{"compound": "amorphous InGaZnO₄ with a low mass density of 5.53 g cm⁻³", "system": "Ga atom (bonded to 4 O at 1.83 to 1.90 Å), quenched structure 6, no defects", "method": "r2SCAN with semicore states", "remark": "such values missed their lab check; a learned potential made the glass; the sign means little, as η is near 1", "quadrupole coupling C_Q of ⁷¹Ga [MHz]": -19.3}